Simulation summary

Mo(PhEt)2 adsorbed on Mo(111), PhEt: ethylbenzene
functional: rev-vdW-DF2
remark: this method missed its lab check on binding energies; some starts fell apart, so it may be short-lived
harmonic free energy of adsorption at 10 Pa (200 °C): -0.86 eV
harmonic free energy of adsorption at 10 Pa (300 °C): -0.58 eV
harmonic free energy of adsorption at 10 Pa (400 °C): -0.30 eV